DFT results

Task: estimate the r²SCAN+rVV10 result for 4H-SiC(0001), with one H on each top Si atom, after adsorbing 3.1 HCl per nm² (0.98 nm² cell) (remark: a rebuilt layer, which a real surface needn't reach; from a provisional projection; on the hexagonally stacked one of this polytype's two terraces).
Answer: mean ICOHP of the intact back bonds to C before the modification (lifted surface Si bonded to 1 Cl and 1 H of the added atoms) -7.02 eV and mean ICOHP of the intact back bonds to C after the modification (lifted surface Si bonded to 1 Cl and 1 H of the added atoms) -6.47 eV